Calculated properties

| formula | symmetry | case | theory | remark | result |
|---|---|---|---|---|---|
| monoclinic HfO$_{2}$ | - | pair made of N incorporated on the O sublattice and Ti incorporated on the Hf sublattice, charge +2, spin 1/2, on the O site with 3 Hf at a mean 2.08 Å, about C1 symmetry, nucleus: O with 3 Hf at 2.04 to 2.12 Å, 2.8 Å from the atom with the most spin | r²SCAN on HSE06 geometries | in a test radical the isotropic part was over 25% off the all-electron value | isotropic ¹⁷O hyperfine coupling a -6.62 MHz; axial ¹⁷O hyperfine coupling b (A∥ = a + 2b) -3.45 MHz |
| alpha-Al$_{2}$O$_{3}$ | R-3c | Se incorporated on the O sublattice, most stable geometry for each charge state | HSE06 | not checked against measurements | change in formation energy at a hydrostatic volume change of -1.5% (charge 0) 446 meV; change in formation energy at a hydrostatic volume change of +1.5% (charge 0) -437 meV; change in formation energy at -2% biaxial strain in the (001) plane (charge 0) 946 meV; change in formation energy at +2% biaxial strain in the (001) plane (charge 0) -916 meV; change in formation energy at -1% strain under uniaxial stress along [100] in the most favourable orientation (charge 0) 164 meV; change in formation energy at +1% strain under uniaxial stress along [100] in the most favourable orientation (charge 0) -165 meV |